Simulation summary

Task: estimate the r2SCAN meta-GGA result for Ba$_2$Cu$_4$GaGe$_3$ in P$\bar{4}$m2.
Answer: wavelength of the dip in reflectivity 460 nm and reflectivity at the dip 31 %

Q: What does r2SCAN + SOC give for C$_{17}$H$_{14}$ClN$_3$O$_4$ in C2/c?
A: The valence-band spin splitting is 0.00 meV, the linear-in-k valence-band spin-splitting parameter is 0.00 eV Å, the CB spin splitting is 0.00 meV and the coefficient α of the linear-in-k spin splitting in the conduction band is 0.00 eV Å.

Q: What does r2SCAN+U shifted to the HSE06 gap give for Fe$_6$O$_5$F$_7$ in P1?
A: The theoretical absorption onset relative to the band gap is 0.03 eV, the optical absorption edge at 10 μm⁻¹ (direct transitions only) is 3.11 eV, the α at 589 nm (direct transitions only) is 0.30 per μm and the ideal solar cell efficiency η (thickness L = 0.5 μm, direct absorption) is 11.6 %.

Task: estimate the r2SCAN meta-GGA result for SrRh$_2$Ga$_3$ in Cmcm.
Answer: average Bader charge of Sr 1.37 e, average Bader charge of Rh -0.87 e and average Bader charge of Ga 0.12 e